First-principles data

1. TaPt$_2$ intermetallic (space group Immm): PBEsol formation energy per atom -0.8 eV/atom
2. Cr$_2$C (dichromium carbide) (space group I4/mcm): r2SCAN formation energy per atom 0.2 eV/atom